First-principles data

Within DFT-PBE, Cs_Ba in ordered Ba₀.₅Sr₀.₅O (P4/mmm, No. 123) (substituted fraction x = 1/8) (remark: doubtful) is found to have a net μ_spin per cell of 1 Bohr magnetons.